| Crystal | Symmetry | Functional | Remark | Highest Γ-point phonon frequency [cm^-1] |
|---|---|---|---|---|
| ordered In0.2Ga0.2Al0.6P | Imm2 | r2SCAN+D3(BJ)-ATM | without LO-TO splitting | 475 |